Simulation summary

amorphous HfO2 surface with OH at an areal density of 6.7 nm⁻², Hf atom (in C6H16HfN2; bonded to 2 N, and to 3 O of the surface) of the adsorbed product of the step O-H* + O-Hf(NEtMe)3* → (O)2Hf(NEtMe)2* + HNEtMe (earlier: Hf(NEtMe)4 binds at O-H and loses NEtMe as HNEtMe), coverage 0.84 per nm²
functional: r2SCAN ΔSCF on r2SCAN+rVV10 geometries
remark: its lab check passed, but had no case like this; one small patch, and a learned potential made the glass; its calibration, in a metal, may not carry over; the product may have lower forms; less sure for a transition metal in a compound
Hf 4f7/2 core-level binding energy (CLBE, from the surface's pre-adsorption vacuum level, aligned to one measured peak): 20.18 eV